Calculated properties

orthorhombic LaBSe₃ (Pna2₁, No. 33) by r2SCAN + SOC => valence spin splitting 0.00 meV, valence spin splitting coefficient α 0.05 eV Å, conduction spin splitting 29 meV
C9H13ClO4 (P21) by r2SCAN + SOC => valence spin splitting 0.00 meV, conduction spin splitting 0.00 meV